First-principles data

* HgMg5S2Se2Te2 (P1): vdW-DF3-opt1 electron band mass 0.19 m₀
* BiYNa2Te3Se (Pm), biaxial ε∥ = -2%, (010) plane: DFT-r2SCAN a-axis length 7.496 Å, length of lattice vector b 4.415 Å, unit cell dimension c 7.680 Å, density ρ 5.562 g/cm3, average nearest-neighbor distance ⟨dNN⟩ 3.006 Å, distance from bismuth to the closest atom in its first coordination shell 3.025 Å
* Cd3Mg2SSe4 (R3m), biaxial ε∥ = +1.5%, (0001) plane: DFT-r2SCAN lowest Γ-point phonon frequency excluding acoustic modes (imaginary reported as negative) 27.09 cm⁻¹, mean high-frequency relative permittivity 5.355, mean long-wavelength refractive index 2.314
* Nb4Au (Fmmm): DFT-HSE06 E_f -0.1 eV per atom
* Ag2CuTaTe4 (P-42m): DFT-HSE06 computed bandgap 1.8 eV
* SnSi3 (P-4m2), at 0.5 GPa: PET-MAD-S 1.6 (machine-learned potential) volume 23 Å³/atom
* GaIn2SbAs2 (I-4m2): DFT-HSE06 computed bandgap 0.2 eV
* Ag3Ni2Zr (P6/mmm): PET-OMat-S (machine-learned potential) (remark: without LO-TO splitting) highest optical phonon frequency at Γ 314 cm⁻¹
* ScW5 (Cmmm): PET-OMAD-S (machine-learned potential) compression modulus 231 GPa
* CsNO3 (R3m): DFT-HSE06 computed smallest valence-to-conduction band gap at the same k-point 5.274 eV
* InAl2N3 (P3m1), +2.25% biaxial strain in the (10-10) plane: AM05 computed bandgap 0.8 eV
* Ni3CoRhNb (R3m): PET-OMat-S (machine-learned potential) (remark: not the ground state) compression modulus 209 GPa
* PtCuSb2 (P-3m1), on the lattice of NiCuSb2: DFT-PBEsol (remark: doubtful) Fermi-surface average of vF 8.146 10⁵ m/s
* YAlCO (P63mc): vdW-DF2 lowest Γ-point phonon frequency excluding acoustic modes (imaginary reported as negative) 97.79 cm⁻¹
* AlGaLi2O4 (I-4): DFT-r2SCAN (remark: doubtful) harmonic average of the effective mass of holes over crystal directions 3.460 m₀
* ZnYP (P-6m2): SevenNet-0 (machine-learned potential) volume 19 Å³/atom